Calculated properties

Task: estimate the RPBE//r2SCAN+rVV10 result for the reaction MoO2Br2 → MoOBr2* + O* on clean Ru(0001) surface (in-plane cell area 1.01 nm²) (remark: r2SCAN+rVV10 missed its lab check on barriers; a higher saddle may lie on the way; a lower path may exist; a structure isn't fully relaxed; the adsorbed molecule has a nearly broken bond).
Answer: barrier height measured from the adsorbed state 1.33 eV

Q: What does B3LYP-D4/C-PCM give for Ga(OH)2(H2O)–OGa(OH)2(H2O) + H2O (aqueous Ga–O cleavage assisted by NH3, Ga2O3 cluster model) (microsolvated by 3 additional H2O, c(etchant) = 1 mol/L, bond hydrolysis) (remark: this method missed its lab check; the metal has fewer neighbors than in many solids, so may react far more easily than its film; the metal may hold too few waters; ωB97M-V's barriers on metals are below measured ones; forms with a further bridge, which can be much lower, were left out)?
A: The Gibbs free energy increase at 25 °C between the two points that define the ωB97M-V barrier is 38.1 kJ/mol.

Task: estimate the B2GP-PLYP-D3(BJ)//ωB97X-D3(BJ) result for the gas-phase dissociation 1,2,4,5-C6H2F4 → C6H2F3 (SMILES Fc1[c]cc(F)c(F)c1) + F (parent molecule: 1,2,4,5-tetrafluorobenzene) (remark: not checked against measurements).
Answer: ΔE_diss(0 K) 5.31 eV

Task: estimate the a collision-limit estimate on PBE0-D3(BJ) result for the gas-phase reaction In(NMe2)2(OiPr) → In(NMe2)(OiPr) + NMe2 (remark: not checked against measurements).
Answer: log10 of an upper bound on the high-pressure rate constant in s⁻¹ at 200 °C -2.5, log10 of an upper bound on the high-pressure rate constant in s⁻¹ at 300 °C 1.4 and log10 of an upper bound on the high-pressure rate constant in s⁻¹ at 400 °C 4.1

Q: What does scalar-relativistic r2SCAN give for an isolated pair of neutral Ir and Hg atoms (lowest electronic state found, spin-unrestricted)?
A: The ⟨S²⟩ value at R = 0.45 Å is 1.78, the ⟨S²⟩ value at R = 0.5 Å is 0.75, the ⟨S²⟩ value at R = 0.6 Å is 0.75, the ⟨S²⟩ value at R = 0.7 Å is 0.76, the ⟨S²⟩ value at R = 0.8 Å is 0.76 and the ⟨S²⟩ value at R = 0.9 Å is 0.76.

Q: What does transition-state theory on optB88-vdW//r2SCAN+rVV10 give for the reaction [C2H3O2]* + Hf(NMe2)4 → NMe2* + [C2H3O2]Hf(NMe2)3* (Hf(NMe2)4 = tetrakis(dimethylamido)hafnium) at a full inhibitor layer of acetic acid (bound by AcOH → C2H3O2* + H*; 3.2 per nm²) on clean (001) surface of C54-type TiSi2 (at a gas pressure of 10 Pa, in a 1.57 nm² simulation cell) (remark: not checked against measurements; from a constrained structure, not a true saddle; the slab has a lower form; with estimated vibrations)?
A: The Arrhenius activation energy of the reaction from the adsorbed state at 250 °C is 0.62 eV, the log10(k/s⁻¹) from the adsorbed state at 250 °C is 2.1, the lg(k_rev/s⁻¹), T = 250 °C is 12.6 and the log10 of the site-normalized forward reaction rate in s⁻¹ at 250 °C, treating the reaction as irreversible is -3.1.

Q: What does LAK on r2SCAN geometries give for a Ga atom (bonded to 4 O; 3.07 Å from the defect) at interstitial H (charge -1; as a hydroxyl; nearest metals Ga at 2.5 Å, Ga at 2.5 Å, Zn at 2.6 Å, Zn at 2.7 Å and Ga at 3.1 Å) in amorphous Ga-Zn oxide (Ga:Zn = 2:1) (remark: such values missed their lab check; a learned potential made the glass; metals trap two of the electrons, and in HSE06 such forms are almost never as stable as charge +1; includes a lasting rearrangement of the glass)?
A: The ⁷¹Ga QCC (C_Q) is -8.3 MHz.

Q: What does r2SCAN + transition-state theory give for an O vacancy in amorphous In-Ga-Zn oxide (In:Ga:Zn = 4:1:1) (mean over samples) (remark: a learned potential made the glass; not checked against measurements)?
A: The log10 of the defect diffusion coefficient in cm²/s at 100 °C, with the Fermi level at the CBM and trapping at charge 0 is -18.6, the log10 of the defect diffusion coefficient in cm²/s at 200 °C, with the Fermi level at the CBM and trapping at charge 0 is -15.0, the log10 of the defect diffusion coefficient in cm²/s at 300 °C, with the Fermi level at the CBM and trapping at charge 0 is -12.6 and the log10 of the defect diffusion coefficient in cm²/s at 400 °C, with the Fermi level at the CBM and trapping at charge 0 is -11.0.

Task: estimate the LAK + Landauer transport result for Ta at a symmetric tilt GB (Σ11, GB plane (332), rotation axis [1-10]) in Mo (bcc) (taking the place of molybdenum atoms, 4.3 solute atoms per square nanometre) (remark: the same calculation in r2SCAN missed its lab check on pure metals' clean boundaries; may not be converged).
Answer: segregation-induced change in GB specific resistance -0.022 fΩ m², RA 0.935 fΩ m², average electron reflection coefficient 52.0 % and area-normalised Landauer conductance, G/A 0.5556 ×10¹⁵ S/m²

Task: estimate the r²SCAN result for a Σ25 (534)/[11-2] symmetric tilt boundary in fcc copper (remark: not checked against measurements).
Answer: separation energy 2.63 J m⁻²

Task: estimate the DD-PBE0 on HSE06 geometries result for an O dopant on a C site paired with interstitial O (O_C–O_i) in 4H-CSi (P63mc) (4H polytype, charge +1, spin 1/2, on the hexagonal site of C, about Cs symmetry, nucleus: C with 4 Si at 1.87 to 1.89 Å, 4.68 Å from the atom with the most spin) (remark: this charge is never the stable one).
Answer: isotropic HFCC for ¹³C 18.0 MHz, axial component b of the carbon-13 hyperfine tensor (A∥ = a + 2b) 1.70 MHz and local spin population from Voronoi analysis 0.018 electrons

Q: What does rev-vdW-DF2 give for gaseous Fe(C7H16N3)2(tmeda) (C7H16N3 has SMILES CC(C)[N-]N=NC(C)(C)C) (from the crystal with space group C2/c, 2 formula units per primitive cell)?
A: The dipole moment μ is 5.23 D and the mean r(Fe–N) is 2.189 angstrom.

Q: What does harmonic transition-state theory on r2SCAN+rVV10//rev-vdW-DF2 give for the reaction cyclo[CH(SiH)CHCHCHCH]* → cyclo[CH(Si)CHCHCHCH]* + H* on Si-terminated Mo3Si(110) (remark: the same calculation in rev-vdW-DF2 missed its lab check on barriers)?
A: The lg(k_fwd/s⁻¹) at 200 °C is 10.8, the lg(k_fwd/s⁻¹) at 300 °C is 11.2 and the lg(k_fwd/s⁻¹) at 400 °C is 11.6.

Task: estimate the rev-vdW-DF2 result for Hf(CH3NCH2)(N(CH3)2) adsorbed on Hf/N-terminated HfN(100) (remark: the program warned about an electronic state).
Answer: net Bader charge of the adsorbate -0.50 e, adsorption-induced work function change at a coverage of one adsorbate per 1.03 nm² 0.31 eV and highest adsorbate normal-mode frequency (harmonic approximation) 2993 cm^-1

Q: What does r2SCAN with a full core hole give for an O atom (neighbours Ga at 1.82 Å (which has 4 O), Zn at 1.95 Å (4 O), In at 2.23 Å (5 O)) in amorphous In-Ga-Zn oxide (In:Ga:Zn = 4:2:3) (defect-free, quenched sample 2, 1 eV broadening, energy scale calibrated to ZnO's measured peak) (remark: not checked against measurements; a learned potential made the glass)?
A: The O K-edge absorption cross section at the 1st of 3 peaks is 1.11 Mb, the O K-edge XAS intensity at the top of peak 2 of 3 (as a cross section) is 0.63 Mb and the peak absorption cross section σ_peak at the oxygen K edge (3rd peak out of 3) is 0.42 Mb.

Q: What does B3LYP-D4/C-PCM with no outer waters give for [RuF(H2O)5]²⁺ in aqueous solution (octahedral, S = 1/2)?
A: The largest harmonic vibrational wave number ν̃ is 3784 cm^-1.